DFT results

Within DFT-r2SCAN, the (001) surface of tetragonal SiO2 (silicon(IV) oxide) (#92) (α-cristobalite structure, 20.7 Å slab, cut between atomic planes 0.79 Å apart, with O outermost on both sides, reconstructed in a cell of 4.97 × 9.94 Å, for the outermost O atom) (remark: may depend on the slab's thickness; the slab may have begun to change phase, so it may depend on the thickness) is found to have a Bader charge of -1.60 e and a shortest O-Si distance of 1.666 Å.
The (111) surface of cubic NaCl (common salt) (#225) (16.2 Å thick slab, stepped cut, 7.92 × 7.92 Å surface cell, γ = 60°, Cl atom 1.30 Å below the topmost atom on one of the two faces) was studied in DFT-r2SCAN (remark: may depend on the slab's thickness), where its Bader charge equals -0.88 e and its shortest Cl-Na distance equals 2.581 Å.
Within DFT-r2SCAN, the (101) surface of tetragonal ZrAl3 (zirconium trialuminide) (#139) (D023 structure, 15.6 Å slab, with a stepped cut in a cell of 8.00 × 9.06 Å at 77°, on one of the slab's two faces, for the Al atom 0.96 Å below the outermost atom) is found to have a Bader charge of -0.04 e and a shortest Al-Al distance of 2.719 Å.
The (111) surface of cubic GaAs (gallium monoarsenide) (#216) (19.6 Å thick slab, stepped cut, 8.02 × 8.02 Å surface cell, γ = 60°, As atom 0.05 Å below the topmost atom on one of the two faces) was studied in DFT-r2SCAN (remark: may depend on the slab's thickness), where its Bader charge equals -0.56 e and its shortest As-Ga distance equals 2.398 Å.